| Compound | Space group | Functional | Result |
|---|---|---|---|
| tetragonal VAgLi2O4 | I-42m | r2SCAN+rVV10 | volume 11.6 Å³/atom |
| KO3 | Cmcm | r2SCAN meta-GGA | lowest optical vibration at Γ 72 cm⁻¹; highest vibration at Γ, without the longitudinal shift 1080 cm⁻¹ |
| KLiYF5 | P21/c | r2SCAN meta-GGA | formation energy -3.81 eV/atom |
| Cs2KZn3As3 | P63/mcm | HSE06 hybrid DFT | calculated least direct gap 1.12 eV |